Calculated properties

When the reaction GeH4(g) + Cl* → GeH3* + HCl(g) (exchange with a surface group; the two bonds swap partners) at a surface Si atom on Si(110) surface covered with adsorbed chlorine (1.25 nm² simulation cell) is calculated with transition-state theory on ωB97M-V//r²SCAN+rVV10 with a CCSD(T) cluster correction (remark: not checked against measurements; includes the strain of a crowded layer), the log10 of the gas-surface reaction rate in s⁻¹ per free site at a reactant gas pressure of 1 Torr and 400 °C is -23.9, the log10 of the gas-surface reaction rate in s⁻¹ per free site at a reactant gas pressure of 1 Torr and 600 °C is -17.8, the log10 of the gas-surface reaction rate in s⁻¹ per free site at a reactant gas pressure of 1 Torr and 800 °C is -13.9 and the log10 of the gas-surface reaction rate in s⁻¹ per free site at a reactant gas pressure of 1 Torr and 1000 °C is -11.2.